GaN: GaN with 1 C added and 2 N removed, in charge state −1, structure abd01a by r²SCAN -> E − E_initial -4.94 eV
delta-Ni₃Sb by GGA-PBEsol -> formation energy per atom -0.18 eV atom⁻¹ [observed: formation enthalpy -75.3 kJ/mol (δ)]
Ba₂Ce₄Rh₁₁ (space group No. 166), NM calculation by GGA-PBE -> calculated density 9.29 g/cm3, cohesive energy 5.47 eV atom⁻¹, density of states at the Fermi level 1.26 per eV per atom
LuIrPo (space group F-43m), (110) surface by r2SCAN+rVV10 -> specific surface energy 1.19 J m⁻²
zavaritskite (bismuth oxyfluoride) by HSE -> computed E_g 4.53 eV [observed: band gap 3.6 eV (direct)]
(011)-oriented AcPdP surface (space group No. 71) by r²SCAN -> specific surface energy 0.68 J m⁻²
TiSi₂N₄ (space group No. 194), NM calculation by r2SCAN+rVV10 -> average volume per atom 10.2 Å³/atom
HgCd₂Cl₆ (space group No. 12) by r2SCAN+D4 -> average volume per atom 25.4 Å³/atom
Na₄Mg₃Sb₂O₁₀ (space group No. 2) by r²SCAN -> calculated density 4.26 g/cm3, decomposition energy (negative if stable) 10 meV/atom, cohesive energy 4.45 eV atom⁻¹
Ru: the Ru(0001) surface with 1 Cl, 1 O and 2 H added, structure 914c99 by PBEsol -> E − E_initial -0.36 eV
Y2O2(CO3) (space group Cm) by HSE -> computed minimum direct band gap 6.09 eV
Ba₂NiSi₃ (space group No. 189) by r²SCAN -> average volume per atom 24.4 Å³/atom